Computed values

Calculations on a neutral Mg monovacancy in Mg2Sc3Hf in P4/mmm (simulation box of 24 atoms) with r2SCAN-L yield a near-Fermi-level density of states (DOS, window half-width ≈ 0.4 eV) of 1.210 states/eV per atom.